Computed values

| crystal | symmetry | system | method | result |
|---|---|---|---|---|
| Cu<sub>2</sub>ZnSiTeSe<sub>3</sub> | Cm, #8 | iron atom occupying a copper lattice site | the study of a defect in HSE06 (with r2SCAN's lattice and size correction) | defect's donor level by HSE06, below the conduction-band bottom 0.43 eV; defect's deepest level by HSE06, from the nearer band edge 0.43 eV |
| fergusonite YNbO<sub>4</sub> | C2/c, #15 | osmium atom occupying a niobium lattice site | the study of a defect in HSE06 (with r2SCAN's lattice and size correction) | defect's donor level by HSE06, below the conduction-band bottom 2.78 eV; defect's acceptor level by HSE06, above the valence-band top 3.57 eV; defect's deepest level by HSE06, from the nearer band edge 2.54 eV |